Simulation summary

At the HSE06-D3(BJ)//r2SCAN+rVV10 level, the etch step (*O)3Si(OH) + HF(g) → (*O)2SiF(OH) + *OH (HF breaking the Si-O back bond) on a-SiO<sub>2</sub> (1.4 free OH nm⁻²) (Si site with initial Si-O bond lengths of 1.62, 1.63, 1.65 and 1.66 Å, cleavage of the 1.66 Å bond, 1.45 nm² surface cell) (remark: r2SCAN+rVV10 missed its lab check on barriers; one patch of a glass that a learned potential made; one site of one small amorphous model; the surface is metastable, as it has a lower form) shows an activation barrier (from the adsorbed state) of 0.84 eV.